GGA-PBEsol predicts that the band of the O-H stretch of hydrogen-bonded OH bonded to two Hf (one mode per cell) at the reacting site before the step OH* + aniline → NHPh* + H2O on HfO2(-111) (monoclinic, hydroxylated, terminal OH 2.3/nm², bridging OH 2.3/nm²) (1.3 nm² cell) (remark: such values missed their lab check in r2SCAN+rVV10) has a harmonic normal-mode frequency of 2687 cm^-1.
rev-vdW-DF2 gives the band of the Si-O stretch of O bonded to Ga and Si (one mode per cell) at the reacting site after the step O-H* + GaMe3 → O-GaMe2* + CH4 on α-cristobalite SiO2(101) with 4.9 single silanols per nm² (1.6 nm² cell) (remark: such values missed their lab check in r2SCAN+rVV10; the product may have lower forms) a harmonic normal-mode frequency of 977 cm^-1.
rev-vdW-DF2 predicts that the band of the antisymmetric deformation of SiH3 bonded to Si (2 modes per cell) at the reacting site after the step Si2H6(g) → Si2H5* + H* (at the two atoms of one dimer (bare Si and bare Si)) on otherwise H-covered Si(001)-2×1 (2.4 nm² cell) (remark: the product may have lower forms) has an ω_harm (intensity-weighted mean) of 905 cm^-1.
r²SCAN+rVV10 predicts that the band of the antisymmetric Si-N stretch of NH bonded to two Si (one mode per cell) at the reacting site before the step N-H* + Hf(NMe2)4 → N-Hf(NMe2)3* + HNMe2 on (0001) surface of β-Si3N4 bearing 6.0 NH2 and 6.0 NH per square nanometer (1.5 nm² cell) (remark: such values missed their lab check in r2SCAN+rVV10; less sure, as it couples to atoms that were held) has a harmonic normal-mode frequency of 949 cm^-1.
r²SCAN+rVV10 predicts that the band of the skeletal bend at Mo bonded to C, Cl and two O (mixed with the Mo-Cl stretch of Cl bonded to Mo; one mode per cell) at the reacting site after the step C-H* + MoO2Cl2 → C-MoO2Cl* + HCl on hydrogen-terminated diamond (111) surface with one H on each surface C (0.9 nm² cell) (remark: the product may have lower forms; less sure, as it couples to atoms that were held) has a harmonic normal-mode frequency of 355 cm^-1 and an ω_harm (D in place of H) of 355 cm^-1.
GGA-PBEsol predicts that N on S's site next to a vacancy of S in 2H-MoS2 in P63/mmc (2H polytype, at the measured lattice, charge +1, C3v symmetry, local vibrational mode: the 2nd highest of 2) (remark: the structure may be metastable in r2SCAN; may lie within the host's longitudinal optical band) has a mode frequency (harmonic) of 493 cm^-1.
rev-vdW-DF2 gives the band of the Ge-H stretch of GeH bonded to three Ge (one mode per cell) at the reacting site before the step Ge-H* + HfCl4 → Ge-Cl* + HfHCl3 on (2×1)-reconstructed Ge(100) surface with each dimer atom capped by a single H (1.3 nm² cell) a harmonic normal-mode frequency of 1965 cm^-1.